Simulation summary

Crystal, Case, Method, Remark, Ta 4f7/2 core-electron binding energy (CEBE) from EF on a scale anchored to one measured line [eV]
adsorbate-free cubic-phase TaN(100) with structural distortion, "surface Ta atom (bonded to 5 N, and to O of the adsorbate; 0.6 Å below the adsorbate-free surface's top heavy atom) beside intact adsorbed MeOH, coverage 0.65 per nm²", r2SCAN ΔSCF on r2SCAN+rVV10 geometries, "its lab check passed, but had no case like this; the thin slab distorts; the surface is metastable, as it has a lower form; the slab is probably too thin, so it may be 0.4 eV off; its calibration, in a metal, may not carry over", 23.93